Compound	Symmetry	experiment	Functional	Cohesive energy with SOC [eV per atom]
hafnium oxide phosphate	Cmce	-	r²SCAN	6.53
HfO2	P42/nmc	HfO2 (phase not stated): cohesive energy 7.98 eV per atom (atomization enthalpy at 298 K, from measured heats, thermochemical cycle)	r²SCAN	7.65